Computed values

VZnAl2 [I-4m2] by MS-PBEl → DOS within ~0.4 eV of EF 0.560 states/eV per atom
InGaBiAs [Pmm2], 3 + 3 superlattice by DFT (r2SCAN) → DOS within ~0.4 eV of EF 0.084 states/eV per atom
Co2V2Se3S3 [P-1], 2 + 2 superlattice by DFT (PBEsol) → DOS within ~0.4 eV of EF 0.600 states/eV per atom
Ca2Rh2SiGeN2 [P2_1/m], (2+2) SL by hybrid DFT (HSE06) → DOS within ~0.4 eV of EF 0.139 states/eV per atom